DFT results

α-AlF3(11-20), ligand transfer F* + AlCl(CH3)2 → Cl* + AlF(CH3)2, which hands Cl to a top Al atom (originally bonded to 5 F), 1.39 nm² slab cell by ωB97M-V//r2SCAN+rVV10 (remark: not checked against measurements) → energy of the most strongly bound state found relative to the separated reactants -2.44 eV, reaction energy from the strongest-bound state located to the separated products 2.46 eV